[r2SCAN meta-GGA] cubic MnPdCu4 (space group F-43m, #216), rhenium substituting for manganese, substitution level 1/4: D(E) averaged from about 0.4 eV below to about 0.4 eV above E_F = 0.450 states/eV per atom, spin polarization around the Fermi energy = -13.87 %, net spin magnetic moment per cell = 13.58 μ_B, maximum local spin moment = 4.291 μ_B
[DFT-LDA] rhombohedral Ru3Co5Si8 (space group R3, #146), platinum substituting for cobalt (next to 7 Si), substitution level 1/10 (remark: doubtful: the average over energy may be far from the value at the Fermi level itself, and can even change the other way): D(E) averaged from about 0.4 eV below to about 0.4 eV above E_F = 0.583 states/eV per atom
[HISS] monoclinic Li4NbFe3O12 (space group P2, #3) (remark: not the ground state): computed maximum gap around the Fermi energy = 1.416 eV, computed gap between the highest occupied and lowest unoccupied levels = 1.416 eV, maximum local spin moment = 2.886 μ_B
[DFT (PBEsol)] cubic Hg2Zn2OF6 (space group Fd-3m, #227), neutral vacancy on the fluorine sublattice, relative to the pure elements, supercell of 44 atoms: E_f = 3.03 eV
[PET-OMat-S (machine-learned potential)] monoclinic Rh2Pt5(001) slab (space group C2/m, #12), film thickness 12.2 Å: surface energy = 2.09 J/m²
[rVV10] CaB2N4H16 (space group C2/m), neutral N interstitial, 69-atom cell, from the pure elements: E_f = 0.90 eV
[DFT-LDA] monoclinic Y2ScIn3Se6 (space group C2/m, #12): harmonic average of the effective mass of holes over crystal directions = 0.204 mₑ
[optB88-vdW] hexagonal HfNbN2 (space group P-6m2, #187), phosphorus substituting for nitrogen (next to 3 Hf and 3 Nb), substitution level 1/24: D(E) averaged from about 0.4 eV below to about 0.4 eV above E_F = 0.308 states/eV per atom
[HSE06 hybrid DFT] hexagonal LiAuC2(11-20) slab (space group P-6m2, #187), film thickness 16.9 Å: surface energy = 0.24 J/m²
[PET-OMat-S (machine-learned potential)] FeNiZn2 (space group P4/mmm): heat of formation = -0.11 eV/atom
[MS-B86bl] rhombohedral MoPd2(0001) slab (space group R-3m, #166), film thickness 20.2 Å: D(E) averaged from about 0.2 eV below to about 0.2 eV above E_F = 1.057 states/eV per atom
[r2SCAN meta-GGA] trigonal LaCrP2O8 (space group P-3, #147): unit-cell parameter a = 4.886 angstrom, c-axis lattice parameter = 6.907 angstrom